First-principles data

Calculations on HfO2: polar orthorhombic HfO2 with 2 Si added, and 2 Hf and 1 O removed, in charge state +2, structure 3b6a3e with PBEsol yield an energy change from the start of -0.76 eV.

With r2SCAN, we obtain for bixbyite indium(III) oxide an ε∞ (r2SCAN) of 4.32. Measurements on it find an electronic permittivity of 3.95.

With PBE, we obtain for the Sr2Ir2Al (20-1) surface (C2/c, monoclinic) a work function Φ of 3.01 eV.

Calculations on cubic CsFeO2 with two-component LDA yield a bulk positron lifetime of 189 ps.

With r2SCAN+rVV10, we obtain for Ca2BiBr (R-3m, rhombohedral) a net magnetic moment μ of 0.00 μ_B/atom.

Calculations on cesium hexafluoroantimonate (R-3, rhombohedral) with r2SCAN+rVV10 yield a net magnetic moment μ of 0.00 μ_B/atom.

With PBE, we obtain for Cr2BeB2 (P4/mbm, tetragonal) a net magnetic moment μ of 0.31 μ_B/atom.

With r2SCAN, we obtain for Lu3Y2Pt2Pb (I-42m, tetragonal) (remark: the magnetic order is undecided) a net magnetic moment μ of 0.04 μ_B/atom.